DFT results

| Compound | Case | Theory | Remark | Result |
|---|---|---|---|---|
| heterobilayer of Bi2Se3 stacked on polar α-In2Se3 | 1×1 on 1×1 cells, the polar layer strained to fit, the polar layer's dipole towards Bi2Se3, which lies on its fourfold side | r2SCAN+rVV10 | not checked against measurements | interlayer BE 16.49 meV Å⁻²; van der Waals gap (distance between facing atomic planes) 2.930 Å; areal density of electrons transferred from the polar layer to Bi2Se3 1.01 ×10¹² cm⁻² |
| 4-layer stack of H-MoTe2 in AbA BcB CaC BcB stacking | sites lettered from the bottom, anions in capitals | LDA | not checked against measurements; the LDA lacks long-range dispersion | interlayer binding energy per interface 13.64 meV Å⁻² |
| 7-layer stack of BN in Ab Bc Ca Ab Bc Ca Ab stacking | sites lettered from the bottom, anions in capitals | LDA | not checked against measurements; the LDA lacks long-range dispersion | interlayer binding energy per interface 10.26 meV Å⁻² |
| bilayer of WSSe (S-W-Se from the bottom) on MoSSe (Se-Mo-S from the bottom) sliding from AbA BcB to AbA CaC stacking | sites lettered from the bottom, anions in capitals, strained to a common lattice | LDA | not checked against measurements; the LDA lacks long-range dispersion | binding energy between AbA CaC-stacked layers 13.15 meV Å⁻² |
| antiparallel bilayer of MgCl2 on H-MoTe2 sliding from AbA BaC to AbA CbA stacking | sites lettered from the bottom, anions in capitals, strained to a common lattice | LDA | not checked against measurements; the LDA lacks long-range dispersion | binding energy between AbA BaC-stacked layers 7.88 meV Å⁻² |
| stack of α-In2Se3-type In2S3 (fourfold side down), α-In2Se3-type In2S3 (fourfold side up) and α-In2Se3-type In2S3 (fourfold side down) (bottom to top) in AbBcA BcAaB AbBcA stacking | sites lettered from the bottom, anions in capitals | LDA | not checked against measurements; the LDA lacks long-range dispersion | interlayer binding energy per interface 9.79 meV Å⁻² |
| parallel PtS2 (top)/HfS2 (bottom) bilayer along the AbC AbC → AbC BcA sliding path | sites lettered from the bottom, anions in capitals, strained to a common lattice | rev-vdW-DF2 | not checked against measurements; sensitive to the choice of valence shells | interlayer binding energy (in AbC AbC stacking) 20.40 meV/Å²; sliding barrier (out of AbC AbC stacking) 35.07 meV per unit cell; sliding barrier per area (out of AbC AbC stacking) 3.160 meV/Å²; sliding barrier (out of AbC BcA stacking) 5.91 meV per unit cell; peak interlayer shear stress (out of AbC AbC stacking) 660 MPa |
| heterostructure of monolayer MoS2 on polar monolayer CuInP2Se6 | 2×2 on 1×1 cells, the polar layer strained to fit, the polar layer's dipole towards MoS2, which lies on its side with the Cu | optB86b-vdW | not checked against measurements | interlayer BE 21.97 meV Å⁻²; van der Waals gap (distance between facing atomic planes) 3.280 Å; electrostatic potential difference (top vacuum minus bottom vacuum) 0.220 V |
| antiparallel-stacked PtSe2 bilayer (interlayer sliding, AbC AcB → AbC BaC) | sites lettered from the bottom, anions in capitals | optB86b-vdW | not checked against measurements; sensitive to the choice of valence shells | interlayer BE 24.67 meV Å⁻²; sliding energy barrier 30.19 meV per unit cell; sliding energy barrier per unit area 2.533 meV Å⁻²; interlayer shear strength 602 MPa |
| bilayer of H-MoSTe (S-Mo-Te from the bottom) on WSe2 sliding from AbA BcB to AbA CaC stacking | sites lettered from the bottom, anions in capitals, strained to a common lattice | optB86b-vdW | not checked against measurements; sensitive to the choice of valence shells | interlayer binding energy (in AbA BcB stacking) 25.92 meV/Å²; sliding barrier (out of AbA BcB stacking) 22.78 meV per unit cell; sliding barrier per area (out of AbA BcB stacking) 2.391 meV/Å²; sliding energy barrier from AbA CaC stacking 13.11 meV per unit cell; peak interlayer shear stress (out of AbA BcB stacking) 595 MPa |
| single-layer SnS2 stacked on polar single-layer Ga2S3 with the α-In2Se3 structure | 1×1 on 1×1 cells, the polar layer strained to fit, the polar layer's dipole away from SnS2, which lies on its sixfold side | optB86b-vdW | not checked against measurements | interlayer BE 20.29 meV Å⁻²; van der Waals gap (distance between facing atomic planes) 2.960 Å; electrostatic potential difference (top vacuum minus bottom vacuum) -1.386 V |
| a 4-layer stack of InSe in AbbA BccB AbbA BaaB stacking | sites lettered from the bottom, anions in capitals | LDA | not checked against measurements; the LDA lacks long-range dispersion | interlayer binding energy per interface 10.08 meV Å⁻² |
| 5-layer stack of WSe2 in AbA CaC BcB CaC AcA stacking | sites lettered from the bottom, anions in capitals | r2SCAN+rVV10 | not checked against measurements | interlayer binding energy per interface 22.04 meV Å⁻²; dipole potential step (upper vacuum relative to lower vacuum) 48.0 mV; out-of-plane dipole moment per unit area P_2D (positive upward) 0.425 pC/m |
| stack of α-In2Se3 (fourfold side down), α-In2Se3 (fourfold side down) and α-In2Se3 (fourfold side up) (bottom to top) in AbBcA BcCaB CbAaC stacking | sites lettered from the bottom, anions in capitals | LDA | not checked against measurements; rough, as the gap is nearly or fully closed; the LDA lacks long-range dispersion | interlayer binding energy per interface 11.77 meV Å⁻² |
| heterostructure of monolayer MoS2 on polar monolayer CuInP2S6 | 2×2 on 1×1 cells, the polar layer strained to fit, the polar layer's dipole towards MoS2, which lies on its side with the Cu | rev-vdW-DF2 | not checked against measurements | interlayer BE 18.08 meV Å⁻²; van der Waals gap (distance between facing atomic planes) 3.240 Å; electrostatic potential difference (top vacuum minus bottom vacuum) 0.360 V |
| 5-layer MoS2 with AbA BcB AbA CaC AbA stacking | sites lettered from the bottom, anions in capitals | r2SCAN+rVV10 | not checked against measurements | interlayer binding energy per interface 22.13 meV Å⁻² |